Simulation summary

We ran r2SCAN meta-GGA on AgZnGaF6 (space group P-31c) (calculated at 300 K) and found that its frequency below which heat is carried (50%) is 45 cm-1 and its frequency below which heat is carried (90%) is 210 cm-1. When hole carriers in sphalerite (ZnS) is calculated with PBEsol on HSE06 bands + spin-orbit coupling (remark: The power factor isn't converged with the carriers' mesh of wavevectors), the density of states mass of all valleys at 300 K is 1.5 m_e, the effective density of states at 300 K is 4.5 ×10¹⁹ per cm³, the modelled Seebeck coefficient at 1e18 per cm3 at 300 K is 510 μV/K, the modelled highest power factor at 300 K is 12 μW/(cm K²), the electronic permittivity is 5.20 and the static permittivity is 8.4.